Q: What does r2SCAN+D3(BJ) give for Zr2SnSSe5 in Cm (+1.6% biaxial strain in the (001) plane, other dimensions held) (remark: doubtful: the gap is so narrow that the bands may be crossed or inverted)?
A: The theoretical E_g^dir is 0.560 eV.

Task: estimate the PBEsol result for Nb₂Ta₂SrO₁₁ in Cm.
Answer: theoretical E_g^dir 3.206 eV

Task: estimate the HSE12s result for AlInTeSe₂ in Cm (with the lattice vectors of InAlTeS₂).
Answer: theoretical E_g^dir 1.292 eV and directional harmonic mean hole mass ⟨1/m_h*⟩⁻¹ 0.496 m₀

Task: estimate the HSE06 result for PbRb₂Te₂ in Ibam.
Answer: theoretical E_g^dir 1.998 eV and directional harmonic mean hole mass ⟨1/m_h*⟩⁻¹ 1.485 m₀

In the lab, unstrained As2S3 (phase not stated) shows a smallest direct gap of 2.8 eV (single crystal, absorption).
Q: What does sX-LDA give for arsenious sulfide in P-1 (uniaxial [010] strain of +1.5%, laterally clamped)?
A: The theoretical E_g^dir is 2.648 eV.

Task: estimate the r²SCAN result for caesium diuranate in C2/m ((001) biaxial strain, ε = +1.5%).
Answer: theoretical E_g^dir 1.941 eV

Task: estimate the HSE06 result for Sn₆H₁₈F₂N₂Pd in C2/m (P = 3 GPa).
Answer: theoretical E_g^dir 3.143 eV

Q: What does HSE06 give for ordered Mg₀.₂₅Hg₀.₂₅Zn₀.₅S in I-42m?
A: The theoretical E_g^dir is 2.685 eV.